## (001) SnF4 surface, reaction Sn* + 4 F* + CF3COOH(g) → Sn vacancy + SnF3(CF3COO)(g) + HF(g) at a top Sn atom (originally bonded to 6 F), 1.65 nm² cell
RPBE//r2SCAN+rVV10 results
remark: r2SCAN+rVV10 missed its lab check on which materials etch
overall reaction energy, normalized per atom removed: 1.58 eV

## F-terminated m-ZrO2(-111) (18.0 F nm⁻²), reaction Zr* + 4 F* + 4 SiBr4(g) → Zr vacancy + ZrBr4(g) + 4 SiFBr3(g) at a top Zr atom (originally bonded to 6 F; already out on the surface, 6.4 Å from its lattice site), in a rebuilt form of the surface, 1.33 nm² cell
rev-vdW-DF2//r2SCAN+rVV10 results
remark: r2SCAN+rVV10 missed its lab check on which materials etch; the surface has many rebuilt forms, and lower ones may exist; the surface is metastable, as it has a lower form
overall reaction energy, normalized per atom removed: 0.94 eV

## β-phase ZrF4(100), reaction Zr* + 4 F* + 2 N2H4(g) → Zr vacancy + ZrF4(N2H4)2(g) at a top Zr atom (originally bonded to 6 F), 1.54 nm² cell
RPBE//r2SCAN+rVV10 results
remark: not checked against measurements
overall reaction energy, normalized per atom removed: -0.57 eV

## CrF3(01-12) at its fivefold site, reaction Cr* + 3 F* + Al(CH3)3(g) → Cr vacancy + CrF2(CH3)(g) + AlF(CH3)2(g) at a top Cr atom (originally bonded to 5 F), 1.27 nm² cell
HSE06-D3(BJ)//r2SCAN+rVV10 results
remark: r2SCAN+rVV10 missed its lab check on which materials etch; includes a rearrangement of the surface
overall reaction energy, normalized per atom removed: 5.22 eV

## α-AlF3(01-12) with an added AlF3 monomer, reaction Al* + 3 F* + Htfac(g) → AlF2(tfac)(g) + HF(g) (tfac = trifluoroacetylacetonate) at the added Al atom (originally bonded to 5 F), 1.92 nm² cell
r2SCAN+rVV10 results
remark: this method missed its lab check on which materials etch
overall reaction energy, normalized per atom removed: 2.47 eV

## bulk solid Cu2O (Pn-3m), etch reaction 1/2 Cu2O(s) + HCl(g) + PMe3(g) → CuCl(PMe3)(g) + 0.5 H2O(g)
rev-vdW-DF2//r2SCAN+rVV10 results
remark: only r2SCAN+rVV10 has a lab check's verdict
overall reaction energy, normalized per atom removed: -0.82 eV

## ScF3(100) at its fivefold site, reaction Sc* + 3 F* + NMe3(g) → Sc vacancy + ScF3(NMe3)(g) at a top Sc atom (originally bonded to 5 F), 1.62 nm² cell
rev-vdW-DF2//r2SCAN+rVV10 results
remark: not checked against measurements; includes a rearrangement of the surface; the vacancy's form may be peculiar to r2SCAN+rVV10
overall reaction energy, normalized per atom removed: 3.45 eV

## bulk solid LaCl3 (P63/m), etch reaction LaCl3(s) + DME(g) → LaCl3(DME)(g) (DME = 1,2-dimethoxyethane)
r2SCAN+rVV10 results
overall reaction energy, normalized per atom removed: 1.64 eV